compound; space group; system; functional; result
Ca4Sn3Te7; R-3m; interstitial hydrogen atom; the study of a defect (r2SCAN+rVV10, against HSE06's band edges); defect's formation energy in mid-gap, under the growth that favours it 1.49 eV
AgZnAlTe3; Cm; interstitial hydrogen atom; the study of a defect (r2SCAN+rVV10, against HSE06's band edges); defect's formation energy in mid-gap, under the growth that favours it 1.22 eV
hexagonal InGaO3; P63/mmc; Zn on Ga's site; the study of a defect (r2SCAN, against HSE06's band edges, with one trapped carrier's self-interaction removed); defect's formation energy in mid-gap, under the growth that favours it 1.68 eV
Hf2Co2SbAs; I-42d; iron replacing cobalt; the study of a defect (r2SCAN, against HSE06's band edges); defect's formation energy in mid-gap, under the growth that favours it 1.21 eV
ZnBeTe2; R3m; interstitial H; the study of a defect (r2SCAN, against HSE06's band edges); defect's formation energy in mid-gap, under the growth that favours it 1.25 eV
CuZn2AlS4; I-42m; nickel replacing copper; the study of a defect (r2SCAN, against HSE06's band edges); defect's formation energy in mid-gap, under the growth that favours it 0.45 eV
cubic InN; -; interstitial hydrogen atom; the study of a defect (r2SCAN, against HSE06's band edges); defect's formation energy in mid-gap, under the growth that favours it 0.12 eV
MgCdZn2Te4; I-4; antimony replacing tellurium; the study of a defect (r2SCAN+rVV10, against HSE06's band edges, with one trapped carrier's self-interaction removed); defect's formation energy in mid-gap, under the growth that favours it 0.59 eV
calcite-type GaBO3; R-3c; O vacancy; the study of a defect (r2SCAN, against HSE06's band edges); defect's formation energy in mid-gap, under the growth that favours it 2.37 eV
Al16P8I13Br11; P1; Te on I's site; the study of a defect (r2SCAN, against HSE06's band edges); defect's formation energy in mid-gap, under the growth that favours it 0.73 eV
HoGaPO; P63/mmc; interstitial hydrogen atom; the study of a defect (r2SCAN, against HSE06's band edges); "defect's formation energy in mid-gap, under the growth that favours it 0.75 eV; formation energy of interstitial H⁺ at the valence-band top 0.80 eV"
scheelite HfGeO4; -; interstitial magnesium atom; the study of a defect (r2SCAN, against HSE06's band edges); "defect's formation energy in mid-gap, under the growth that favours it 3.43 eV; interstitial's formation energy in mid-gap, from its element 0.00 eV"